First-principles data

Compound & Symmetry & Case & Theory & Remark & Result & expt. \\
\hline
C15 ZrV2 & - & - & DFT-r2SCAN & doubtful & N(E) within ~0.4 eV of EF 1.810 states/eV per atom & - \\
Fe3Co2Ni & Cmmm, No. 65 & (1 0 0) facet, 5.8 Å film & DFT-PBE & - & net magnetization 2.12 Bohr magnetons per atom & - \\
TaVMoWO11 & R3m, No. 160 & - & r2SCAN+rVV10 & doubtful: it includes the strain energy of another functional's geometry & E_f -2.41 eV/atom & - \\
CoSBr & Pmmn, No. 59 & isolated sheet, 1 layer & WC & - & N(E) within ~0.2 eV of EF 0.389 states/eV per atom & - \\
ordered Cd0.25Mg0.75O & Amm2, No. 38 & - & DFT-PBEsol & - & calculated band gap 1.71 eV & - \\
wurtzite AlP & P6_3mc, No. 186 & - & DFT-HSE06 & - & calculated Eg (direct) 3.231 eV & AlP (zincblende, F-43m): smallest direct gap = 3.62 eV (298 K) \\
TiPdSi2 & P21/m & (010) surface, 7.0 Å film & BLYP & - & N(E) within ~0.2 eV of EF 0.590 states/eV per atom & - \\
In2AlAs2Sb & Imm2, No. 44 & (1 0 0) facet, 6.5 Å film & DFT-r2SCAN & - & E_vac − E_CBM 4.56 eV & - \\
Na2Ti2Sb2O & I4/mmm, No. 139 & neutral vacant Na site, 35-atom cell & DFT-PBEsol & doubtful: the average over energy may be far from the value at the Fermi level itself, and can even change the other way & N(E) within ~0.4 eV of EF 0.495 states/eV per atom & - \\
Be3Mn & Pm-3m & (111) surface, 7.4 Å film & DFT (LDA) & - & N(E) within ~0.2 eV of EF 0.560 states/eV per atom; highest spin moment of any atom 0.000 Bohr magnetons & - \\
Si4GeC3 & P-43m, No. 215 & Sn on the Si site, 1 in 16 & DFT-PBE & - & lattice parameter a 4.738 Å; average bond length at the dopant site (4 nearest neighbors) 2.276 Å; relative change in volume per atom 2.491 % & - \\
Cd6Se5Te & R3, No. 146 & neutral Se-on-Cd antisite (site 3 of 4), 24-atom cell & HSE06@PBE & - & calculated widest gap in the density of states around EF 1.545 eV; calculated gap between the highest occupied and lowest unoccupied levels 1.545 eV & - \\
TaWTi6C8 & P2/m, No. 10 & - & DFT-PBEsol & - & mean nearest-neighbour (NN) distance of tungsten for a coordination number of 6 2.164 Å; mean nearest-neighbour (NN) distance of tantalum for a coordination number of 6 2.181 Å & - \\
ferroelectric LiNbO3 & R3c, No. 161 & - & HSE06@PBE & - & calculated Eg (direct) 5.483 eV & smallest direct gap = 3.9 eV (single crystal, 298 K, direct transition) \\
ordered Sn0.5Ge0.5Bi2Te4 & Cm, No. 8 & isolated sheet, 2 layers & PBEsol+D3(BJ) & doubtful & workfunction 5.11 eV & - \\
ordered Sn0.375Si0.625 & P-43m, No. 215 & neutral Sn-on-Si antisite (next to 1 Si and 3 Sn), 32-atom cell, Sn-rich & DFT-PBE & - & formation energy E_f 0.34 eV & - \\
InAs & P3m1, No. 156 & neutral In self-interstitial, 36-atom cell, As-rich & DFT (LDA) & doubtful: it includes the strain energy of another functional's geometry & formation energy E_f 1.79 eV & - \\
SiSSe & - & isolated sheet & PBE+D3(BJ) & doubtful & E_vac − E_CBM 5.18 eV & - \\
BiFeO2S & P4mm, No. 99 & - & DFT-HSE06 & - & calculated widest gap in the density of states around EF 2.461 eV; calculated gap between the highest occupied and lowest unoccupied levels 2.461 eV; highest spin moment of any atom 3.882 Bohr magnetons & - \\
rocksalt GeC & - & (0 0 1) facet, 6.5 Å film & DFT-r2SCAN & - & N(E) within ~0.2 eV of EF 0.422 states/eV per atom & - \\
CoNiB2 & Amm2, No. 38 & - & DFT-PBE & doubtful: the average over energy may be far from the value at the Fermi level itself, and can even change the other way & N(E) within ~0.4 eV of EF 0.472 states/eV per atom & - \\
MgAgSb & F-43m, No. 216 & (1 1 0) facet, 11.4 Å film & DFT-PBEsol & - & average nearest-neighbor distance 2.752 Å; distance between the top and bottom atomic planes of the slab 9.462 Å; closest atom–atom distance 2.649 Å & - \\
rutile IrO2 & - & Fe on the Ir site, 1 in 8 & DFT-r2SCAN & - & lattice parameter a 4.493 Å; lattice constant c 3.145 Å; average bond length at the dopant site (6 nearest neighbors) 1.988 Å; relative change in volume per atom -0.270 % & - \\
VMnSi4 & C2/m & (100) surface, 3.8 Å film & DFT-PBEsol & - & calculated band gap 0.00 eV & - \\
ordered Al1.25In0.75O3 & P1, No. 1 & - & PBE+D3(BJ) & doubtful: it includes the strain energy of another functional's geometry & mixing enthalpy with respect to Pbcn In2O3 and Pbcn Al2O3 21.55 meV per atom & - \\
ordered CsCd0.5Hg0.5Br3 & Fm-3m, No. 225 & - & DFT-r2SCAN & - & ω_max(Γ) of the simulation cell 177.0 1/cm & - \\
MgAgAs-type YAuPb & - & (1 1 0) facet, 11.9 Å film & DFT-PBEsol & - & N(E) within ~0.2 eV of EF 0.458 states/eV per atom & - \\
RbZn4As3 & P4/mmm, No. 123 & Si on the As site (8-fold site), 1 in 12 & DFT-r2SCAN & - & lattice parameter a 4.123 Å; lattice constant c 10.46 Å; average bond length at the dopant site (8 nearest neighbors) 2.546 Å; relative change in volume per atom -1.076 % & - \\
RhAl3 & P-6m2, No. 187 & (11-20) facet, 7.3 Å film & DFT-PBEsol & - & average nearest-neighbor distance 2.525 Å; distance between the top and bottom atomic planes of the slab 5.791 Å; closest atom–atom distance 2.435 Å & - \\
rutile-type VF2 & - & - & DFT-PBE & - & highest spin moment of any atom 2.598 Bohr magnetons & - \\
NiCu2 & Immm, No. 71 & - & PW91 & doubtful & N(E) within ~0.2 eV of EF 0.556 states/eV per atom & - \\
ordered Ba0.5Sr0.5ZrO3 & Pmn2_1, No. 31 & - & DFT-PBE & - & mean atomic volume 14.7 Å3/atom & - \\